DFT results

When a C atom (in a molecule with no bond to the surface; bonded to 2 H, N and C; one of 4 alike) of intact adsorbed Zr(NEtMe)4 on amorphous SiO2 with 4.1 OH per nm² (coverage 0.69 per nm²) is calculated with HSE06 ΔSCF on r²SCAN+rVV10 geometries (remark: its lab check passed, but had no case like this; one small patch, and a learned potential made the glass; the surface is metastable, as it has a lower form; at best metastable, as a reacted form is lower), the C 1s XPS binding energy referred to the vacuum level of the surface before adsorption and calibrated to a single measured peak is 290.96 eV.